Calculated properties

crystal; space group; method; static dielectric constant; measured
orthorhombic hafnium tin oxide (HfSnO4); Cmmm; r²SCAN; 16.4; -
orthorhombic Cl1 Cs2 I3 Mg1; Immm; r²SCAN; 8.3; -
orthorhombic Cd1 Li2 Se2 Si1 Te2; Fmm2; r²SCAN; 8.9; -
trigonal magnesium orthosilicate; P-3m1; PBEsol; 7.9; Mg2SiO4 (Pnma): static permittivity 6.22